Computed values

crystal  symmetry  system  functional  remark  result
LaScAl2O6  Imm2  -  GGA-PBE  -  formation energy per atom -3.2 eV/atom
In3AsSb2  I-4m2  +2.25% biaxial strain in the (001) plane  HSE  doubtful: the step to a band edge, which was taken from another method's bands, may not hold here  calculated band gap Eg 0.0 eV
Co4Ni4Si3Ge  Pm  +2% uniaxial strain along [010]  GGA-PBE  -  electronic DOS in a window of about ±0.4 eV centered on the Fermi energy 0.780 states/eV per atom; energy relative to the unstrained structure 3.088 meV/atom; tension-positive uniaxial stress 4.427 GPa
NiPt  P-6m2  -  GGA-PBEsol  -  product of resistivity and electron mean free path, averaged over directions 5.534 10⁻¹⁶ Ω m²; in-plane ρλ product 5.293 10⁻¹⁶ Ω m²; (ρλ)_c 6.089 10⁻¹⁶ Ω m²